compound & system & theory & remark & core-level As 3d5/2 binding energy (from the Fermi level, calibrated to one measured line) [eV] \\
\hline
Ru(0001), with a quarter layer of O in hcp hollows (2×2) & As atom (bonded to 3 H, and to Ru of the surface) of intact adsorbed AsH3, coverage 0.99 per nm² & r2SCAN ΔSCF on r2SCAN+rVV10 geometries & its lab check passed, but had no case like this; its calibration, in a metal, may not carry over; at best metastable, as a reacted form is lower & 42.36 \\